Simulation summary

1. β-silicon carbide, Au-for-Si substitution, uncharged, 3 unpaired e⁻: DFT (PBEsol) (remark: from a small supercell, whose images affect the defect strongly) distance from Au to C (the 4 nearest C) 2.11 Å, stretching force constant between Au and C (the 4 nearest C) 7.2 eV/Å²